## V-doped 3C-SiC (F-43m) with 6.25% of the Si sites substituted (3.0×10²¹ cm⁻³), periodic array of neutral dopants, at the undoped r2SCAN lattice, site symmetry -42m, no spin-orbit coupling
HSE06 on r2SCAN geometries results
remark: not checked against measurements; another form is close in energy, and other methods may prefer it
V contribution to the conduction band minimum: 13 %
minority-minus-majority spin splitting of the conduction band minimum (CBM): 0.037 eV